Q: What does HSE06 on r2SCAN geometries give for an H atom (neighbours In at 1.77 Å (which has 3 O), Ga at 1.94 Å (4 O); nearest O at 2.30 and 2.65 Å) at an O vacancy holding one H (charge 0; as H on metal; the missing O was bonded to 3 In; nearest metals In at 2.1 Å, In at 2.1 Å, In at 2.2 Å, Zn at 2.9 Å and Ga at 3.5 Å) in amorphous InGaZnO4 (cooled at 3 K/ps) (remark: a learned potential made the glass; it may ionize in a larger cell; this form is never the stable one in HSE06)?
A: The integrated s spin density within the atom's PAW sphere is 0.026 electrons.

Task: estimate the rev-vdW-DF2 result for a 6-atom Cu cluster on a free monolayer of MoS2, with one top S in 16 missing (lowest form found, unreacted with the surface) (remark: the same calculation in r2SCAN+rVV10 missed its lab check).
Answer: E$_{form}$ per atom (vs. bulk metal) 1.00 eV and average binding energy per atom of the supported cluster, free-atom reference (positive = bound) 2.59 eV

Task: estimate the DD-r2SCAN result for a B$_{\mathrm{N}}$ center in zinc-blende BN (in its lowest form at each charge) (remark: the spin is unsure; not checked against measurements).
Answer: V$_{rel}$ (q = 0) 4.6 Å^3, minimum dE_f/dε over defect orientations for biaxial tensile strain in the (001) plane, charge state 0 -227 meV/%, (dE_f/dε_∥)_max over orientations, (001) biaxial strain, tension positive, q = 0 -162 meV/%, strain sensitivity of the defect formation energy under [110] uniaxial tensile stress, signed minimum over orientations (q = 0) -148 meV/% and highest slope of formation energy vs. tensile strain among defect orientations, uniaxial stress along [110], charge 0 -81 meV/%

Q: What does optB88-vdW//r2SCAN+rVV10 give for the reaction [C4H9O3P]H* + Hf(OtBu)4 → [C4H9O3P]Hf(OtBu)3* + tBuOH (Hf(OtBu)4 = tetrakis(tert-butoxo)hafnium) at a full inhibitor layer of butylphosphonic acid (bound by BuPO3H2 + OH* → PC4H10O3* + H2O; 3.4 per nm²) on a-SiO$_2$ (4.1 OH/nm²) (1.45 nm² cell) (remark: not checked against measurements; one patch of a glass that a learned potential made; the slab has a lower form; the top may be a constrained point on the way into the layer)?
A: The E$_{TS}$ relative to the separated reactants is -1.06 eV.

Task: estimate the transition-state theory on CCSD(T)//PBE0-D3(BJ) result for the gas-phase reaction Ta(iPr)Cl4 → TaHCl4 + propene (remark: not checked against measurements; the saddle lies below the separated products).
Answer: log10 of the HPL rate constant k∞ in s⁻¹ at 200 °C 1.5, log10 of the HPL rate constant k∞ in s⁻¹ at 300 °C 3.5 and log10 of the HPL rate constant k∞ in s⁻¹ at 400 °C 4.9

Q: What does DFT-r2SCAN give for a Ti$_{\mathrm{Zr}}$ center in monoclinic ZrO$_2$ (P2$_1$/c) (charge 0) (remark: such values missed their lab check)?
A: The O 1s binding energy shift from the defect-free crystal in the initial-state approximation, for one atom 1.9 Å from the defect centre (lower value of 2 site types at this distance) is 0.21 eV, the initial-state O 1s core-level binding energy shift relative to the pristine crystal for an atom 1.9 Å from the defect center (higher value of 2 inequivalent site types at that distance) is 0.37 eV, the initial-state O 1s core-level shift ΔE$_B$ with respect to the perfect crystal for the atom at 2.0 Å from the defect centre is 0.16 eV, the ΔE$_B$(O 1s) relative to the perfect crystal (initial state, mean of 2 atoms 2.1 Å from the defect centre) is -0.04 eV, the ΔE$_B$(O 1s) relative to the perfect crystal (initial state, mean of 2 atoms 2.3 Å from the defect centre) is -0.14 eV and the initial-state O 1s core-level shift ΔE$_B$ with respect to the perfect crystal for the atom at 3.7 Å from the defect centre is 0.01 eV.

Q: What does LAK ΔSCF on r2SCAN geometries give for the O atom (of those within 4 Å) whose 1s level changes most at an O vacancy (charge +2) in amorphous In-Ga-Zn oxide (In:Ga:Zn = 1:3:2) (remark: not checked against measurements; a learned potential made the glass; without the cell's charged background, about 0.2 eV higher per unit of positive charge; some sites include a lasting rearrangement of the glass)?
A: The avg. ΔBE(O 1s) (3 sites bonded to 1 In + 2 Ga + 1 Zn, vs. mean O BE of the defect-free film) is 0.78 eV.

Q: What does r2SCAN+rVV10//rev-vdW-DF2 give for CH$_3$CH(CH$_3$)NCHCNC(CH$_2$)CH$_2$* → CH$_3$CH(CH$_2$)NCHCNC(CH$_2$)CH$_2$* + H* on Ni(111) (remark: the same calculation in rev-vdW-DF2 missed its lab check; its magnetic state may differ from rev-vdW-DF2's)?
A: The forward barrier E$_a$,fwd, referenced to the adsorbed reactant is 0.78 eV.

Q: What does r2SCAN+rVV10 give for a short-circuited metal-ferroelectric-metal capacitor with (001)-oriented Pca21 Hf$_{0.5}$Zr$_{0.5}$O$_2$ and RuAl(110) electrodes (8 cation planes thick, ordered alloy, CsCl-type RuAl strained to fit the film, abrupt single-domain model, polarization counted from cubic fluorite, polarized from bottom to top, with one O moved from the film's outermost layer into the electrode at the top interface, one per 79 Å², neutral cell) (remark: not checked against measurements)?
A: The Bader electron transfer from the defect to the bottom electrode atoms is 0.12, the Bader electron transfer ΔN (defect → top-electrode atoms) is -0.49, the Bader charge of the moved O is -1.42 e and the depth of the moved O past the electrode's first metal plane is 0.95 Å.

Q: What does DFT-HSE06 give for Mo-substitutional Re in freestanding ML 2H-MoSe$_2$?
A: The lowest-energy charge state for a mid-gap Fermi level is 1 e, the most positive stable charge state is 1 e and the q$_{min}$ (stable charge states) is 0.00 e.

Task: estimate the scalar-relativistic r2SCAN result for an isolated neutral Ca–Hg atom pair (lowest electronic state found, classical scattering by the repulsive part of the potential, Ca striking Hg at rest, by laboratory energy) (remark: not checked against measurements).
Answer: nuclear stopping cross section per target atom at a projectile energy of 120 eV 155 eV Å², nuclear stopping cross section per target atom at a projectile energy of 360 eV 285 eV Å², nuclear stopping cross section per target atom at a projectile energy of 1200 eV 522 eV Å² and nuclear stopping cross section per target atom at a projectile energy of 3599 eV 822 eV Å²

Task: estimate the rev-vdW-DF2 result for solid Co(C5Me5)(cod) (molecular crystal, space group P21/c, 4 formula units per primitive cell).
Answer: average Co–C bond length 2.050 Å, closest intermolecular C···H contact 2.62 Å, shortest intermolecular H···H distance 2.07 Å and shortest intermolecular C···C distance 3.40 Å

Q: What does DFT-r2SCAN give for the 10 non-hydroxyl O atoms (those within 4 Å of the defect) at interstitial H (charge -1; as a hydroxyl; nearest metals Zn at 2.1 Å, In at 2.5 Å, In at 2.5 Å, In at 2.6 Å and In at 3.2 Å) in amorphous InZnO_x (In/Zn = 5/1) (remark: not checked against measurements; a learned potential made the glass; it may ionize in a larger cell; metals trap two of the electrons, and in HSE06 such forms are almost never as stable as charge +1; without the cell's charged background, about 0.2 eV higher per unit of positive charge)?
A: The average defect-induced change in the initial-state O 1s binding energy of the same atoms is 0.00 eV.

Task: estimate the PBEsol on r2SCAN geometries result for rhodium in place of an tantalum atom in amorphous Ta$_{75}$Si$_{25}$ (mean over sites) (remark: not checked against measurements; a learned potential made the glass; sites were chosen for an easy hop of the host's atom).
Answer: binding energy to a neighboring Ta vacancy (positive = attractive) 0.02 eV, E$_m$ into a neighbouring V_Ta 0.96 eV and vacancy-mechanism activation energy referenced to Ta self-diffusion, ΔE$_m$ − E$_b$ with E$_b$ positive for attraction 0.54 eV

Task: estimate the optB88-vdW//r2SCAN+rVV10 result for the reaction [C5H7O2]* + WCl5 → Cl* + [C5H7O2]WCl4 at a full inhibitor layer of acetylacetone (enol) (bound by Hacac + NH2* → C5H7O2* + NH3; 3.4 per nm²) on non-crystalline Si$_3$N$_4$ with 4.3 surface NH$_2$ and 4.3 surface NH per square nanometer (1.16 nm² cell) (remark: not checked against measurements; its edge-sharing tetrahedra may be unusually reactive; one patch of a glass that a learned potential made; the slab has a lower form).
Answer: reaction energy with the products still adsorbed, referenced to the separated reactants -0.03 eV and reaction energy between isolated reactants and isolated products -0.81 eV

Task: estimate the DFT-r2SCAN result for an In atom (bonded to 5 O at 2.07 to 2.23 Å) in amorphous multicomponent oxide with In, Ga and Zn cations in a mole ratio of 4:1:1 (defect-free, quenched sample 4) (remark: such values missed their lab check, which had only other elements; a learned potential made the glass).
Answer: quadrupole coupling constant C_Q of ¹¹⁵In 344 MHz and EFG asymmetry parameter η 0.66

Q: What does r2SCAN+rVV10 give for Sc-substituted wurtzite GaN (58.3% cation-site substitution) (stress-free, one quasi-random Sc28Ga20N48 cell, uniform polarization reversal through the layered hexagonal structure) (remark: this method missed its lab check; real films switch at far lower fields)?
A: The E$_c$ (intrinsic, max. path slope, forward) is 4.7 MV/cm and the backward-switching intrinsic E$_c$, from the steepest gradient of the energy–polarization path is 4.3 MV/cm.

Q: What does DFT-r2SCAN give for cerium-doped HfO$_2$ in the polar Pca2_1 phase, Ce on 12.5% of cation sites ((001) film at 0% biaxial strain, one quasi-random Hf28Ce4O64 cell, single domain, axis 1 the long one and 3 along the polarization as counted from fluorite) (remark: not checked against measurements)?
A: The stiffness tensor element c$_{44}$ is 89 GPa, the stiffness tensor element c$_{55}$ is 80 GPa and the stiffness tensor element c$_{66}$ is 118 GPa.

Q: What does ωB97X-D3(BJ) give for gaseous MnH(CO)4 (name: tetracarbonylhydridomanganese)?
A: The maximum C-Mn-H angle is 176 °.

Task: estimate the ωB97M-V//ωB97X-D3(BJ) result for dissociative electron ionisation of an isolated PdH molecule into Pd⁺, neutral H and 2 outgoing electrons (remark: not checked against measurements; includes a large, rough spin-orbit shift).
Answer: thermochemical threshold at 0 K 10.42 eV

Q: What does PBEsol ΔSCF on r2SCAN geometries give for a Rh$_{\mathrm{Hf}}$ center in baddeleyite-type HfO$_2$ (charge -3, atom: Rh with 4 O at 1.99 to 2.10 Å and 1 Hf at 2.70 Å, part of the defect) (remark: such values missed their lab check, which had only other elements)?
A: The ΔE$_B$(Rh 3d) relative to Rh_Hf (q = -1) is -2.88 eV.

Task: estimate the PBE0-D3(BJ) result for the gas-phase reaction Hf(allyl)(NMe2)3 → Hf(NMe2)3 + allyl.
Answer: r$_{min}$(Hf–C), leaving ligand, reactant 2.325 Å, upper end of the range of Hf–C distances to the leaving ligand in the optimized reactant structure 2.699 Å, total Wiberg-Mayer bond order to the leaving ligand 0.95, total Bader charge of the departing ligand in the reactant complex -0.59 e and electronic dissociation energy with fragments kept at their geometries in the reactant 343 kJ/mol

Task: estimate the ωB97M-V//ωB97X-D3(BJ) result for the reaction RuH(PF$_3$)$_3$(g) + e⁻ → RuH(PF$_3$)$_2$⁺(g) + PF$_3$⁻(g) + e⁻ (remark: not checked against measurements).
Answer: thermochemical threshold at 0 K 9.08 eV

Task: estimate the r2SCAN+rVV10 result for free-standing defect-free H-phase MoS$_2$ monolayer with one Rh adatom, at 6% biaxial tensile strain (remark: this method missed its lab check).
Answer: depth of the deepest binding site below the free-atom energy (positive if bound) 3.70 eV, E$_{TS}$ (through-sheet penetration, free atom = 0) -2.35 eV, energy at the most stable site relative to bulk Rh 2.08 eV and energy of the penetration transition state referenced to bulk Rh 3.44 eV